G₀W₀@r²SCAN predicts that potassium bismuth oxide (K3BiO4) (space group P-1) has a calculated Eg,dir − Eg (G0W0, no excitonic effects) of 0.03 eV.
G₀W₀@r²SCAN gives LaCO (space group C2/m) a calculated Eg,dir − Eg (G0W0, no excitonic effects) of 0.00 eV.
G₀W₀@r²SCAN predicts that ordered Mg0.4Cd0.6Se (space group I-4m2) has a calculated Eg,dir − Eg (G0W0, no excitonic effects) of 0.00 eV.
G₀W₀@r²SCAN gives Sc2GeTe4 (space group R-3m) a calculated Eg,dir − Eg (G0W0, no excitonic effects) of 0.36 eV.
G₀W₀@r²SCAN gives Lu2(CN2)3 (space group R32) a calculated Eg,dir − Eg (G0W0, no excitonic effects) of 0.04 eV.
G₀W₀@r²SCAN predicts that InVO2(SeO3)2 (space group Pm) has a calculated Eg,dir − Eg (G0W0, no excitonic effects) of 0.00 eV.
G₀W₀@r²SCAN gives CaSeO4 (space group I41/a) a calculated Eg,dir − Eg (G0W0, no excitonic effects) of 0.03 eV.
G₀W₀@r²SCAN gives magnesium orthotellurate (Mg3TeO6) (space group R-3) a calculated Eg,dir − Eg (G0W0, no excitonic effects) of 0.25 eV.